Calculated properties

We ran PET-OMAD-S (machine-learned potential) on trigonal B6As5N [P31m] and found that its compression modulus is 160 GPa.
When orthorhombic Sn3Rh3Zr3LiNa2 [Imm2] is calculated with HISS, the compression modulus is 133 GPa.
We ran DFT (PBEsol) on rhombohedral In4CdP4Se [R3m] and found that its compression modulus is 64 GPa.
We ran MACE-MPA-0 (machine-learned potential) on rhombohedral Sc4Ba3O9 [R-3] and found that its compression modulus is 120 GPa.
When GaAl5P3Sb3 [Pmm2] is calculated with DFT (PBEsol), the compression modulus is 66 GPa.
We ran DFT (PBEsol) on cubic BiCu3Se4 [P-43m] and found that its compression modulus is 67 GPa.
We ran DFT (PBEsol) on tetragonal Al3AgAs2Se2 [P-4m2] and found that its compression modulus is 66 GPa.
When Li3PTe4 [P-43m] is calculated with HSE06 hybrid DFT, the compression modulus is 7 GPa.
When cubic HgMg3S4 [P-43m] is calculated with r2SCAN meta-GGA, the compression modulus is 60 GPa.
We ran HSE06 hybrid DFT on tetragonal AlAuNi2 [P4/mmm] and found that its compression modulus is 183 GPa.
We ran DFT (PBEsol) on tetragonal AgIrY2C [P4/mmm] and found that its compression modulus is 126 GPa.
We ran DFT (PBEsol) on rhombohedral Cu3K3As2 [R-3m] and found that its compression modulus is 28 GPa.